With vdW-DF2, we obtain for Li4FeP2 (Immm) a calculated band gap of 0.00 eV.
Calculations on MnIr2Al3 (P4/mmm) (-2.4% biaxial strain in the (110) plane) with rMS-RPBEl yield a density of states within about 0.2 eV of the Fermi level of 0.297 states/eV per atom, a spin polarisation near the Fermi level of -65.87 % and a largest spin moment on one atom of 1.593 μB.
With AM05, we obtain for Mg4Ce2PtCu (Amm2) (+3.38% shear strain between [100] and [010]) a calculated band gap of 0.00 eV.
Calculations on MgBeZn4Se6 (P3m1) with PBEsol yield a calculated band gap of 1.55 eV.